Calculations on a Ga atom (neighbours O at 1.84, 1.88, 1.89 and 1.98 Å; nearest metal Ga at 2.89 Å; 1.8 Å from the defect) at an O vacancy (charge +1; the missing O was bonded to 3 Ga; nearest metals Ga at 1.8 Å, Ga at 1.9 Å, Ga at 2.5 Å, Zn at 3.1 Å and Ga at 3.4 Å) in non-crystalline Ga-Zn oxide of metal composition Ga:Zn = 5:1 with LAK on r²SCAN geometries (remark: not checked against measurements; a learned potential made the glass; the isotropic part lacks core polarization; this form is never the stable one in HSE06) yield a ⁶⁹Ga isotropic hyperfine coupling constant of 505 MHz, a smallest-magnitude principal value of the ⁶⁹Ga hyperfine tensor of 479 MHz, an intermediate-magnitude principal value of the ⁶⁹Ga hyperfine tensor of 482 MHz and a principal ⁶⁹Ga hyperfine coupling constant of largest magnitude of 553 MHz.
With HSE06 on r²SCAN geometries, we obtain for a Ga atom (neighbours O at 1.82, 1.82, 1.89 and 1.92 Å; nearest metal Ga at 2.87 Å; 3.89 Å from the defect) at an O vacancy (charge +1; the missing O was bonded to 3 Ga; nearest metals Ga at 1.9 Å, Ga at 2.0 Å, Ga at 2.2 Å, Ga at 3.1 Å and Ga at 3.3 Å) in amorphous Ga$_{2}$O$_{3}$ (a-Ga$_{2}$O$_{3}$) (remark: not checked against measurements; a learned potential made the glass; this method's Ga and In couplings were 30 to 70% too small in two measured radicals; the isotropic part lacks core polarization; this form is never the stable one in HSE06) a ⁶⁹Ga isotropic hyperfine coupling constant of 61.8 MHz, a smallest-magnitude principal value of the ⁶⁹Ga hyperfine tensor of 59.6 MHz, an intermediate-magnitude principal value of the ⁶⁹Ga hyperfine tensor of 60.0 MHz and a principal ⁶⁹Ga hyperfine coupling constant of largest magnitude of 66.0 MHz.
With DFT-r2SCAN, we obtain for a Ga atom (neighbours O at 1.83, 1.86, 2.02 and 2.10 Å; nearest metal Ga at 2.97 Å; 3.67 Å from the defect) at an O vacancy (charge +1; the missing O was bonded to 3 Ga; nearest metals Ga at 1.8 Å, Ga at 1.8 Å, Ga at 2.0 Å, Ga at 3.3 Å and Ga at 3.5 Å) in non-crystalline In-Ga oxide of metal composition In:Ga = 1:5 (remark: not checked against measurements; a learned potential made the glass; this method's Ga and In couplings were 30 to 70% too small in two measured radicals; the isotropic part lacks core polarization; this form is never the stable one in HSE06) a ⁶⁹Ga isotropic hyperfine coupling constant of 202 MHz, a smallest-magnitude principal value of the ⁶⁹Ga hyperfine tensor of 197 MHz, an intermediate-magnitude principal value of the ⁶⁹Ga hyperfine tensor of 197 MHz and a principal ⁶⁹Ga hyperfine coupling constant of largest magnitude of 212 MHz.
With HSE06 on r²SCAN geometries, we obtain for a Ga atom (neighbours O at 1.80, 1.83, 1.91 and 1.96 Å; nearest metal Zn at 2.83 Å; 3.11 Å from the defect) at an O vacancy (charge +1; the missing O was bonded to 1 Ga and 3 Zn; nearest metals Zn at 1.6 Å, Zn at 1.7 Å, Zn at 2.4 Å, Ga at 3.1 Å and Ga at 3.3 Å) in non-crystalline Ga-Zn oxide of metal composition Ga:Zn = 1:1 (remark: not checked against measurements; a learned potential made the glass; this method's Ga and In couplings were 30 to 70% too small in two measured radicals; the isotropic part lacks core polarization; this form is never the stable one in HSE06) a ⁶⁹Ga isotropic hyperfine coupling constant of 37.4 MHz, a smallest-magnitude principal value of the ⁶⁹Ga hyperfine tensor of 36.7 MHz, an intermediate-magnitude principal value of the ⁶⁹Ga hyperfine tensor of 36.9 MHz and a principal ⁶⁹Ga hyperfine coupling constant of largest magnitude of 38.5 MHz.